Formula  Case  Functional  Remark  Result
α-cristobalite SiO2(101) slab with single (Q3) silanols at a coverage of 4.9 nm⁻²  surface O atom (bonded to Si, and to Si of the adsorbate; 0.1 Å above the adsorbate-free surface's top heavy atom) beside the adsorbed product of the step O-SiH2(NEt2)* + N2O → O-SiH(NEt2)(OH)* + N2 (earlier: SiH2(NEt2)2 binds at O-H and loses NEt2 as HNEt2), coverage 0.61 per nm²  PBEsol ΔSCF on r2SCAN+rVV10 geometries  its lab check passed, but had no case like this; the product may have lower forms  O 1s core-level binding energy (CLBE, from the surface's pre-adsorption vacuum level, aligned to one measured peak) 537.87 eV; O 1s BE shift from the substrate signal -0.08 eV
amorphous HfO2 with 6.7 OH per nm²  O atom (in CH2O; bonded to C, and to 2 Hf of the surface) of reacted HCHO (turned into CH3O2 (with OH from the slab, on Hf)), coverage 0.84 per nm²  PBEsol ΔSCF on r2SCAN+rVV10 geometries  its lab check passed, but had no case like this; one small patch, and a learned potential made the glass; other products may be lower  O 1s core-level binding energy (CLBE, from the surface's pre-adsorption vacuum level, aligned to one measured peak) 535.82 eV; O 1s BE shift from the substrate signal 1.30 eV
amorphous Al2O3 with 7.2 OH per nm²  surface O atom (bonded to H and 2 Al; donating an H bond to O; 2.5 Å below the adsorbate-free surface's top heavy atom) beside intact adsorbed TiI4, coverage 0.90 per nm²  r2SCAN ΔSCF on r2SCAN+rVV10 geometries  its lab check passed, but had no case like this; one small patch, and a learned potential made the glass; the surface is metastable, as it has a lower form; partly dissociated, with a bond stretched by over 18%; a bond of the surface opens  O 1s core-level binding energy (CLBE, from the surface's pre-adsorption vacuum level, aligned to one measured peak) 537.80 eV; O 1s BE shift from the substrate signal 1.77 eV; O 1s BE shift from the substrate line (initial-state part only) 1.36 eV; final-state (screening) contribution to the O 1s binding energy shift from the substrate line 0.41 eV
a-InGaZnO4 (6.9 OH/nm²)  surface O atom (bonded to H and Ga, and to Ga of the adsorbate; donating an H bond to O; 0.2 Å below the adsorbate-free surface's top heavy atom) beside intact adsorbed GaEt3, coverage 0.86 per nm²  r2SCAN ΔSCF on r2SCAN+rVV10 geometries  its lab check passed, but had no case like this; one small patch, and a learned potential made the glass; the surface is metastable, as it has a lower form  O 1s core-level binding energy (CLBE, from the surface's pre-adsorption vacuum level, aligned to one measured peak) 536.68 eV; O 1s BE shift from the substrate signal 2.13 eV; O 1s BE shift from the substrate line (initial-state part only) 0.93 eV; final-state (screening) contribution to the O 1s binding energy shift from the substrate line 1.20 eV